DFT-LDA gives the (101̄0) facet of InNi₂Mg (space group P6₃/mmc, no. 194) (7.4 Å thick layer) an E_surf of 2.2 J/m².